Computed values

fluorinated monoclinic HfO2(-111) with 18.3 × 10¹⁴ F atoms/cm², one impact of a neutral 50 eV Ne atom, target at 0 K, bombarded at normal incidence, line of incidence 1.14 Å from F (1.0 Å above the surface) and 1.30 Å from Hf (0.5 Å deep), depth zero at the highest host atom, negative on the vacuum side
functional: r2SCAN molecular dynamics
remark: one trajectory, not a mean
kinetic energy of the projectile (at 20.3 fs): 29.42 eV
kinetic energy of the projectile (at 24.2 fs): 27.00 eV
kinetic energy of the projectile (at 27.7 fs): 15.08 eV
kinetic energy of the projectile (at 57.9 fs): 0.60 eV
kinetic energy of the projectile (at 155.1 fs): 2.69 eV
kinetic energy of the projectile (at 286.7 fs): 0.34 eV

a-Si3N4 with F and NH after structural rearrangement, one impact of a neutral 35 eV Ar atom, polar angle 0°, aim 0.1 Å from highest Si, trajectory clearing F at 0.6 Å above the top by 0.69 Å and Si at 0.8 Å below the top by 0.10 Å, T_slab = 0 K, at F_max on the projectile
functional: r2SCAN molecular dynamics
remark: the total energy wasn't well conserved; one trajectory, not a mean; a learned potential made the glass
kinetic energy of the projectile: 19.54 eV

initially bare Si(100), with buckled dimers (p(2×2)), after adding 13.5 F per nm², one impact of a neutral 50 eV Ar atom, incident along the normal, aimed at a point 0.1 Å from the middle of the widest gap between the top atoms, on a line that passes 1.44 Å from F 0.5 Å below the top and 0.89 Å from Si 3.5 Å below the top, slab at 0 K, depths below the host's highest atom, negative above it
functional: r2SCAN molecular dynamics
remark: one trajectory, not a mean
kinetic energy of the projectile (at 0.8 fs): 50.03 eV
kinetic energy of the projectile (at 5 fs): 50.00 eV
kinetic energy of the projectile (at 9.2 fs): 49.72 eV
kinetic energy of the projectile (at 13.4 fs): 48.64 eV
kinetic energy of the projectile (at 17.7 fs): 45.27 eV
kinetic energy of the projectile (at 22.2 fs): 42.09 eV